| Compound | Symmetry | System | Theory | Remark | Result | expt. |
|---|---|---|---|---|---|---|
| RuNiGeSi | Pm | (001) in-plane biaxial strain of -3%, no out-of-plane cell relaxation | LDA | doubtful | electronic density of states near the Fermi level (within about 0.2 eV) 0.296 states/eV per atom | - |
| TiSi | Cmmm | ε_biax = +0.5% in the (010) plane | PBE | - | electronic density of states near the Fermi level (within about 0.2 eV) 0.535 states/eV per atom; mean Fermi speed 4.460 10⁵ m/s; E(ε) − E(0) 0.339 meV atom⁻¹; average in-plane normal stress (+ tensile, − compressive) 0.880 GPa | - |
| Sn2GePb | P3m1 | - | WC | - | electronic density of states near the Fermi level (within about 0.2 eV) 0.212 states/eV per atom; mean Fermi speed 4.147 10⁵ m/s | - |
| ordered Ga0.5Al0.5Bi | P3m1 | - | PW91 | - | electronic density of states near the Fermi level (within about 0.2 eV) 0.031 states/eV per atom | - |
| AuGaSn2O6 | R3 | - | PBE | doubtful | electronic density of states near the Fermi level (within about 0.2 eV) 0.111 states/eV per atom | - |
| NaSn2As2 | R-3m | - | r2SCAN | - | electronic density of states near the Fermi level (within about 0.2 eV) 0.288 states/eV per atom | - |
| CdSnP2 | R3m | - | PBE+D3(BJ) | - | electronic density of states near the Fermi level (within about 0.2 eV) 0.125 states/eV per atom | - |
| Ta2WRu | P4/mmm | - | PBE | - | electronic density of states near the Fermi level (within about 0.2 eV) 0.456 states/eV per atom | - |
| Sr2VReO6 | Fm-3m | - | AM05 | - | electronic density of states near the Fermi level (within about 0.2 eV) 0.408 states/eV per atom; largest atomic spin magnetic moment 0.000 Bohr magnetons | - |
| SrRuO3 | I4/mcm | +3% uniaxial strain along [110], other dimensions held | LDA | - | electronic density of states near the Fermi level (within about 0.2 eV) 0.710 states/eV per atom; spin polarisation of the electronic states near the Fermi level -14.72 %; largest atomic spin magnetic moment 0.968 Bohr magnetons | unstrained SrRuO3 (perovskite, Pnma): ordered moment = 1.4 μB (for Ru, neutron diffraction) |
| LiGaSSe | P3m1 | - | LDA (VWN) | - | electronic density of states near the Fermi level (within about 0.2 eV) 0.200 states/eV per atom | - |
| B2 ScRu | - | -3.6% uniaxial deformation along [001], cell otherwise fixed | PBE | - | electronic density of states near the Fermi level (within about 0.2 eV) 0.904 states/eV per atom; mean Fermi speed 5.164 10⁵ m/s; E(ε) − E(0) 18.34 meV atom⁻¹; uniaxial stress σ (positive in tension) -9.955 GPa | - |
| RhCo7 | C2/m | +2% uniaxial deformation along [001], cell otherwise fixed | PBEsol | - | electronic density of states near the Fermi level (within about 0.2 eV) 1.238 states/eV per atom; spin polarisation of the electronic states near the Fermi level -62.83 %; largest atomic spin magnetic moment 1.748 Bohr magnetons; E(ε) − E(0) 5.144 meV atom⁻¹; uniaxial stress σ (positive in tension) 7.712 GPa | - |
| MoPt | P-6m2 | - | PBEsol | - | electronic density of states near the Fermi level (within about 0.2 eV) 0.757 states/eV per atom; mean Fermi speed 5.665 10⁵ m/s | - |
| ordered TiSi0.5Ge0.5 | Pmmm | - | PBE | - | electronic density of states near the Fermi level (within about 0.2 eV) 0.610 states/eV per atom; mean Fermi speed 3.622 10⁵ m/s | - |
| Ti4AlSi3 | I4/mmm | - | PBE | - | electronic density of states near the Fermi level (within about 0.2 eV) 0.572 states/eV per atom | - |